When Siᵢ in ScHf₅N₄ (space group C2/m) is calculated with DFT (r2SCAN), the binding energy of a single interstitial Si atom is -0.95 eV, the ΔV on adding one Si atom is 16.4 Å3 and the change in total magnetic moment of the cell on adding one Si atom is 0.00 μB.
We ran DFT (r2SCAN) on Siᵢ in Sc₂MgO (space group R3̄m) and found that its binding energy of a single interstitial Si atom is -0.29 eV, its ΔV on adding one Si atom is 12.8 Å3 and its change in total magnetic moment of the cell on adding one Si atom is 0.00 μB.
We ran DFT (r2SCAN) on interstitial Si in Sc8ZrN6 (space group R-3) and found that its binding energy of a single interstitial Si atom is -0.23 eV, its ΔV on adding one Si atom is 20.6 Å3 and its change in total magnetic moment of the cell on adding one Si atom is 0.00 μB.
We ran DFT (r2SCAN) on Siᵢ in Fe₇Pt₆ (space group R3̄m) and found that its binding energy of a single interstitial Si atom is -0.68 eV, its ΔV on adding one Si atom is 20.8 Å3 and its change in total magnetic moment of the cell on adding one Si atom is -0.57 μB.